Computed values

Calculations on the N$_{O}$ defect (site 3 of 3) in Y$_{2}$V$_{2}$O$_{7}$ (space group C2/m, no. 12) (1 in 21) with r2SCAN0 yield a theoretical gap between filled and empty levels of 2.416 eV, a net spin moment of the cell of 5 μB and a largest spin moment on one atom of 1.017 μB.

With BEEF-vdW, we obtain for the Fe$_{Cr}$ defect in CrPd$_{9}$Ag$_{2}$ (space group P4/mmm, no. 123) (1 in 4) (remark: not the ground state) a density of states within about 0.4 eV of the Fermi level of 1.086 states/eV per atom, a spin polarisation near the Fermi level of 13.84 % and a largest spin moment on one atom of 3.300 μB.